Simulation summary

| compound | symmetry | functional | result |
|---|---|---|---|
| Ba3Ga8 | Immm | r2SCAN meta-GGA | plasma frequency 2.71 eV; rms Fermi velocity 4.44 ×10⁵ m/s; resistivity times mean free path 35.7 ×10⁻¹⁶ Ω m²; lowest plasma frequency 1.91 eV; highest plasma frequency 3.11 eV; resistivity times mean free path along best axis 27.9 ×10⁻¹⁶ Ω m² |
| Mg6 S8 Sc1 | No. 225 | r2SCAN meta-GGA | plasma frequency 1.92 eV; rms Fermi velocity 2.40 ×10⁵ m/s; resistivity times mean free path 34.0 ×10⁻¹⁶ Ω m² |
| Au4 Sn1 Sr1 | No. 216 | r2SCAN meta-GGA | plasma frequency 2.70 eV; rms Fermi velocity 5.46 ×10⁵ m/s; resistivity times mean free path 38.2 ×10⁻¹⁶ Ω m² |
| Co5 Sc6 | No. 71 | r2SCAN meta-GGA | plasma frequency 2.37 eV; rms Fermi velocity 3.02 ×10⁵ m/s; resistivity times mean free path 29.3 ×10⁻¹⁶ Ω m²; lowest plasma frequency 1.67 eV; highest plasma frequency 2.84 eV; resistivity times mean free path along best axis 23.7 ×10⁻¹⁶ Ω m² |
| Sc6GaBi2 | P-62m | r2SCAN meta-GGA | plasma frequency 1.57 eV; rms Fermi velocity 1.84 ×10⁵ m/s; resistivity times mean free path 42.4 ×10⁻¹⁶ Ω m²; lowest plasma frequency 1.21 eV; highest plasma frequency 2.12 eV; resistivity times mean free path along best axis 25.1 ×10⁻¹⁶ Ω m² |
| Bi5 Ga1 Pt4 | No. 12 | r2SCAN meta-GGA | plasma frequency 4.46 eV; rms Fermi velocity 6.77 ×10⁵ m/s; resistivity times mean free path 17.6 ×10⁻¹⁶ Ω m²; lowest plasma frequency 3.45 eV; highest plasma frequency 4.90 eV; resistivity times mean free path along best axis 14.2 ×10⁻¹⁶ Ω m² |
| Cr1 Mn1 Nb1 W1 | No. 216 | r2SCAN meta-GGA | plasma frequency 3.82 eV; rms Fermi velocity 4.47 ×10⁵ m/s; resistivity times mean free path 16.7 ×10⁻¹⁶ Ω m² |
| Co3 Cr2 Ir3 | No. 6 | r2SCAN meta-GGA | plasma frequency 3.83 eV; rms Fermi velocity 3.38 ×10⁵ m/s; resistivity times mean free path 12.5 ×10⁻¹⁶ Ω m²; lowest plasma frequency 3.52 eV; highest plasma frequency 4.10 eV; resistivity times mean free path along best axis 10.1 ×10⁻¹⁶ Ω m² |
| Al2 C1 O1 Ti4 | No. 164 | r2SCAN meta-GGA | plasma frequency 2.79 eV; rms Fermi velocity 3.17 ×10⁵ m/s; resistivity times mean free path 21.2 ×10⁻¹⁶ Ω m²; lowest plasma frequency 1.30 eV; highest plasma frequency 3.29 eV; resistivity times mean free path along best axis 15.4 ×10⁻¹⁶ Ω m² |
| CaPd2Sb2 | I4/mmm | r2SCAN meta-GGA | plasma frequency 5.15 eV; rms Fermi velocity 8.15 ×10⁵ m/s; resistivity times mean free path 15.4 ×10⁻¹⁶ Ω m²; lowest plasma frequency 4.59 eV; highest plasma frequency 6.12 eV; resistivity times mean free path along best axis 11.4 ×10⁻¹⁶ Ω m² |
| Au5 Pt1 | No. 12 | r2SCAN meta-GGA | plasma frequency 7.07 eV; rms Fermi velocity 10.3 ×10⁵ m/s; resistivity times mean free path 10.5 ×10⁻¹⁶ Ω m²; lowest plasma frequency 6.60 eV; highest plasma frequency 7.46 eV; resistivity times mean free path along best axis 9.91 ×10⁻¹⁶ Ω m² |
| Cu4 Pd7 Rh1 | No. 2 | r2SCAN meta-GGA | plasma frequency 4.14 eV; rms Fermi velocity 3.14 ×10⁵ m/s; resistivity times mean free path 11.0 ×10⁻¹⁶ Ω m²; lowest plasma frequency 3.50 eV; highest plasma frequency 4.76 eV; resistivity times mean free path along best axis 8.59 ×10⁻¹⁶ Ω m² |